DFT results

[MACE-MPA-0 (machine-learned potential)] GeSc2Te4, 2D slab (remark: without LO-TO splitting): highest optical phonon frequency at Γ = 225 cm-1
[PET-OMat-S (machine-learned potential)] LaScFe2O6 (R32, rhombohedral) (remark: without LO-TO splitting): highest optical phonon frequency at Γ = 664 cm-1
[AM05] HfMn (Pm-3m) (remark: doubtful: the cell isn't fully relaxed; without LO-TO splitting): highest optical phonon frequency at Γ = 207 cm-1
[SevenNet-l3i5 (machine-learned potential)] SrPbZr2O6 (I-42m, tetragonal) (remark: without LO-TO splitting): highest optical phonon frequency at Γ = 768 cm-1
[DFT-PBEsol] La2ScAlO6 (R-3, rhombohedral), biaxially strained by -0.8% in the (0001) plane (remark: without LO-TO splitting): highest optical phonon frequency at Γ = 734 cm-1
[WC] HfSSe, 2D slab, isotropic in-plane strain of +1% (remark: without LO-TO splitting): highest optical phonon frequency at Γ = 306 cm-1
[SevenNet-0 (machine-learned potential)] ZrTi2MoSi8 (C222, orthorhombic) (remark: without LO-TO splitting): highest optical phonon frequency at Γ = 344 cm-1
[PBE+D3(BJ)] InGaS2 (R3m, rhombohedral), using the InGaSe2 cell parameters (remark: without LO-TO splitting): highest optical phonon frequency at Γ = 294 cm-1
[SevenNet-0 (machine-learned potential)] EuSrNF (R3m, rhombohedral) (remark: without LO-TO splitting): highest optical phonon frequency at Γ = 370 cm-1
[PBE+D3] CdZnSe2 (P3m1) (remark: without LO-TO splitting): highest optical phonon frequency at Γ = 222 cm-1
[PET-OMat-S (machine-learned potential)] PtCuAl (F-43m, cubic) (remark: without LO-TO splitting): highest optical phonon frequency at Γ = 257 cm-1
[PET-OMat-S (machine-learned potential)] Fe3Pt2Pd3 (P-4m2, tetragonal) (remark: without LO-TO splitting): highest optical phonon frequency at Γ = 206 cm-1
[DFT-PBE] ScAl5N6 (R32, rhombohedral) (remark: without LO-TO splitting): highest optical phonon frequency at Γ = 734 cm-1
[DFT-PBE] NiAs-type PtSb (P6_3/mmc, hexagonal) (remark: without LO-TO splitting): highest optical phonon frequency at Γ = 176 cm-1
[PET-OMat-S (machine-learned potential)] LiFeNbO4 (Imma) (remark: without LO-TO splitting): highest optical phonon frequency at Γ = 652 cm-1
[PBE+D3(BJ)] Hf4S7Se (P3m1), -2.25% biaxial strain in the (0001) plane (remark: without LO-TO splitting): highest optical phonon frequency at Γ = 338 cm-1
[MACE-MPA-0 (machine-learned potential)] Sc4GaN5 (I4/m) (remark: without LO-TO splitting): highest optical phonon frequency at Γ = 552 cm-1
[DFT-PBEsol] Y6InAlN8 (C2/m), +0.75% uniaxial strain along [100] (remark: without LO-TO splitting): highest optical phonon frequency at Γ = 599 cm-1
[GFN1-xTB (tight binding)] SnSi3C4 (Amm2, orthorhombic), [100] axis strained uniaxially by +1.6% (remark: without LO-TO splitting): highest optical phonon frequency at Γ = 809 cm-1
[PET-OMAD-S (machine-learned potential)] RuPtCuAl3 (Pmmm, orthorhombic) (remark: without LO-TO splitting): highest optical phonon frequency at Γ = 389 cm-1
[MACE-MPA-0 (machine-learned potential)] KRbAu2 (Fm-3m, cubic), biaxially strained by -0.8% in the (001) plane (remark: without LO-TO splitting): highest optical phonon frequency at Γ = 98 cm-1
[DFT (LDA)] TlSe-type thallium indium disulfide, sheared by +4.5% between the [001] and [100] axes (remark: without LO-TO splitting): highest optical phonon frequency at Γ = 336 cm-1
[PBE+D3(BJ)] BeZnSeTe (P3m1, trigonal) (remark: without LO-TO splitting): highest optical phonon frequency at Γ = 519 cm-1
[EAM (force field)] TaWAl6 (P-6m2) (remark: without LO-TO splitting): highest optical phonon frequency at Γ = 304 cm-1